DFT results

## bare hexagonal La2O3(0001), etch step *LaBr2 + HBr(g) → *LaBr2-Br + H (on 1 O), where Br is shared with La (HBr splitting its H-Br bond; once the site has reacted with 2 HBr), cell area 1.20 nm²
r²SCAN+rVV10 results
remark: the saddle may be that of another motion; charges from the smooth valence density
Bader charge of the reacting O atom at the transition state: -1.43 e
Bader charge of the reacting La atom at the transition state: 2.08 e
Bader charge of the reacting Br atom at the transition state: -0.12 e
Bader charge of the reacting H atom at the transition state: 0.15 e

## amorphous SiO2 with 4.1 F per nm², etch step (*O)2SiF2 + Cl2(g) → (*O)SiClF2 + *OCl (Cl2 breaking the Si-O back bond), at a site where one Si atom starts bonded to F at 1.56, F at 1.58, O at 1.60, O at 1.61 Å, 1.45 nm² cell
r²SCAN+rVV10 results
remark: one patch of a glass that a learned potential made; one site of one small amorphous model; the surface is metastable, as it has a lower form
Bader charge of the reacting O atom at the transition state: -1.28 e
Bader charge of the reacting Si atom at the transition state: 3.32 e